Simulation summary

compound, space group, system, functional, remark, γ_surf [J/m²], measured
(001)-oriented TiB surface, Pnma, 4.5 Å thin film, GGA-PBEsol, -, 3.33, -
(11-20)-oriented LiNiOS surface, P3m1, 7.5 Å thin film, BLYP, -, 0.68, -
(010)-oriented SiO2 surface, Pna21, 7.1 Å thin film, GGA-PBEsol, doubtful: it includes the strain energy of another functional's geometry, 2.01, SiO2 (phase not stated): mean surface energy = 0.287 J/m² (surface free energy in vacuo)
(100)-oriented NaHS surface, P21/m, 11.3 Å thin film, GGA-PBEsol, -, 0.27, -
Hg2SSe, Pmc21, "(110) surface, 7.4 Å film", GGA-PBEsol, -, 0.17, -
CaMnBi2, P4/nmm, "(100) surface, 4.5 Å film", r2SCAN meta-GGA, not the ground state; doubtful: it includes the strain energy of another functional's geometry, 0.44, -
(001)-oriented FeGa3 surface, P42/mnm, 16.2 Å thin film, MACE-MPA-0 (machine-learned potential), -, 1.27, -
(110)-oriented CdTe surface, -, 18.4 Å thin film, GGA-PBEsol, -, 0.28, -
(110)-oriented TiNiSi surface, F-43m, 5.9 Å thin film, GGA-PBEsol, -, 2.62, -
(100)-oriented InBAlAs3 surface, Imm2, 3.8 Å thin film, DFT-LDA, doubtful: it includes the strain energy of another functional's geometry, 0.64, -
Zr5C2N3, C2/m, "(100) surface, 14.6 Å film", r2SCAN meta-GGA, doubtful: it includes the strain energy of another functional's geometry, 1.99, -
(110)-oriented RuCoGa2 surface, P4/mmm, 8.2 Å thin film, MACE-MPA-0 (machine-learned potential), -, 1.52, -